First-principles data

compound; symmetry; case; method; remark; result
Ag9In5; P3m1, #156; Cd_In center (site 4 of 5), 20% Cd doping; PBEsol; -; density of states within about 0.4 eV of the Fermi level 0.316 states/eV per atom
ordered Cd0.8Zn0.2S0.2Te0.8 (1 0 0) surface; Imm2, #44; slab thickness = 4.4 Å; r²SCAN; -; ionization energy 5.4 eV
CdIn2S2Se2; C2, #5; Al_In center (site 1 of 2), 1 of 10 replaced; HSE06; -; "lattice constant a 8.161 Å; lattice constant b 11.38 Å; lattice constant c 5.795 Å; mean distance from the doped site to its 4 nearest neighbours 2.342 Å; change in volume per atom -1.527 %"
ScCuSe2 (11-20) surface; P3m1, #156; slab thickness = 15.5 Å; rMS-RPBEl; -; ionization energy 4.7 eV
YInBi2; P4/mmm; (110) surface, 8.8 Å film; r²SCAN; -; "mean distance to the nearest neighbour 3.180 Å; distance between the film's outermost nuclei 6.089 Å; shortest distance between two atoms 3.073 Å"
RbBiF6 (11-20) surface; R-3, #148; slab thickness = 11.7 Å; r²SCAN; -; "mean distance to the nearest neighbour 2.118 Å; distance between the film's outermost nuclei 10.81 Å; shortest distance between two atoms 1.993 Å"
Ti9AlGa5; Cm, #8; -; PBEsol; -; "density 5.706 g/cm³; mean distance to the nearest neighbour 2.636 Å; lattice constant a 7.651 Å; lattice constant b 13.26 Å; lattice constant c 5.282 Å; β of the conventional cell 118.8 °"
HfTi2Al4 (1 0 1) surface; I4/mmm, #139; slab thickness = 12.4 Å; PBEsol; -; density of states within about 0.2 eV of the Fermi level 0.906 states/eV per atom
In3SbTe2; C2/m, #12; Se_Te center, 1 of 10 replaced; PET-OMat-S (machine-learned potential); -; substitution energy -0.3 eV
Sc2RuNi; P4/mmm; (110) surface, 11.2 Å film; HSE06; -; work function 3.8 eV
Ta3Mo; Immm, #71; neutral v_Ta center (site 2 of 2), Ta-rich environment, 36 atoms per supercell; MACE-MPA-0 (machine-learned potential); -; formation energy 3.2 eV
Mg4SnSe5; Imm2, #44; -; r²SCAN; -; volume 28 Å³/atom
Co2PdAl3; P4/mmm; -; r2SCAN+rVV10; -; volume 12 Å³/atom
Pb3Sn3SSe5; P3m1, #156; -; HSE06; -; "calculated widest gap near the Fermi level 0.403 eV; calculated gap between filled and empty levels 0.403 eV"
Al3Ga3S6TeSe2; Cm, #8; -; PBEsol; -; mean electron effective mass 0.21 m_e
phi-AgIn2; I4/mcm; -; vdW-DF-cx; doubtful: it includes the strain energy of another functional's geometry; formation energy 0.0 eV/atom
HgIn2PbCl4; C2/m; Sn substituting for In, 1 in 6; r²SCAN; -; "lattice constant a 13.63 Å; lattice constant b 4.220 Å; lattice constant c 9.091 Å; mean distance from the doped site to its 8 nearest neighbours 3.211 Å; change in volume per atom -0.838 %"
antiperovskite Yb3SnO; -; Sb_Sn center, 1 of 8 replaced; r²SCAN; doubtful; density of states within about 0.4 eV of the Fermi level 5.056 states/eV per atom
LaRuIrAsP; C2221; -; r²SCAN; -; formation energy -1.0 eV/atom
Rb2Cu2TiS4; P42/mcm, #132; In_Ti center, 1 of 4 replaced; HSE06; -; "calculated gap between filled and empty levels 0.000 eV; largest spin moment on one atom 0.094 μB"
MnGa2S2Se2; P1; Sn substituting for Ga (site 2 of 2), 1 in 10; PBEsol; -; "net spin moment of the cell 24 μB; largest spin moment on one atom 4.113 μB"
Nb2RuAl3 (10-10) surface; P63/mmc, #194; slab thickness = 13.4 Å; r2SCAN+SOC; doubtful: it includes the strain energy of another functional's geometry; surface energy 1.9 J/m2
Sr2FeO3 (0 0 1) surface; Immm, #71; slab thickness = 12.4 Å; r2SCAN+rVV10; -; work function 1.4 eV
NiCu2Al; I-4m2, #119; -; MACE-MPA-0 (machine-learned potential); -; bulk modulus 146 GPa